Simulation summary

LAK on r2SCAN geometries gives heavily sulfur-doped GaP (F-43m, 1.5×10²¹ dopant atoms/cm³ on 6.25% of the phosphorus sites) (periodically doped with neutral impurities, r2SCAN cell parameters from before doping, excluding SOC) (remark: not checked against measurements) a relative band velocity at EF (doped/undoped, with the dopant-array band-folding correction) of 0.98, a spectral weight retained by the unfolded band at EF of 86 %, a fraction of the band's weight on sulfur at the Fermi surface of 5.1 % and a fraction of the band on the replaced host atom prior to doping, at the Fermi surface of 2.5 %.
PBEsol predicts that a single Ag adatom at a close-packed step on vicinal Nb(110) (remark: the same calculation in r2SCAN+rVV10 missed its lab check on barriers) has a terrace hopping barrier, upper terrace of 0.270 eV, a step-edge diffusion barrier (hopping along the step's foot) of 0.279 eV, an activation energy for hopping down over the step edge, starting at the upper edge of 0.531 eV, an EES (hopping), descent saddle relative to terrace saddle of 0.393 eV, an Ea for step descent by exchange (initial state at the upper step edge) of 1.028 eV and an Ehrlich–Schwoebel barrier for exchange (step-descent saddle energy minus terrace saddle energy) of 0.890 eV.